DFT results

EAM (force field) run on NiCu in P-6m2, (11-20) surface, 7.4 Å film finished: surface energy σ = 1.83 J/m^2
PET-OMat-S (machine-learned potential) run on Ni-Fe compound NiFe in Cmmm, (010) facet, 21.5 Å thick film finished: surface energy σ = 2.37 J/m^2